Computed values

r2SCAN run on Mo3NbTa2 (P4/mmm) finished: real part of the dielectric function at 633 nm = -3.3, imaginary part of the dielectric constant at a wavelength of 633 nm = 17